DFT results

| formula | space group | theory | result |
|---|---|---|---|
| Ca2YGa8 | Immm | DFT (r2SCAN) | Ca-3d N(E_F) per eV per Ca atom 0.26; Y-4d N(E_F) per eV per Y atom 0.76; Ga-4s N(E_F) per eV per Ga atom 0.036; Ga-4p N(E_F) per eV per Ga atom 0.20 |
| U6Ni | I4/mcm | DFT (r2SCAN) | U-6d N(E_F) per eV per U atom 0.32; U-5f N(E_F) per eV per U atom 1.59; Ni-3d N(E_F) per eV per Ni atom 0.39 |